Computed values

DFT-LDA gives PbAg<sub>2</sub>C<sub>2</sub>O<sub>6</sub> (#147) an average electron effective mass of 1.31 m_e.